{"formula": "gas-phase reaction IrCp(CO)(py) → IrCp(CO) + pyridine", "case": "py: pyridine", "xc": "PBE0-D3(BJ)", "d_reactant(Ir-N), leaving ligand [angstrom]": 2.044, "overall Wiberg-Mayer bond order between the leaving ligand and the rest of the complex": 0.51, "relaxed force constant of the bond that breaks [N/m]": 211, "atoms-in-molecules (AIM) charge on the leaving ligand in the reactant [e]": 0.06, "electronic bond dissociation energy without fragment relaxation [kJ/mol]": 204}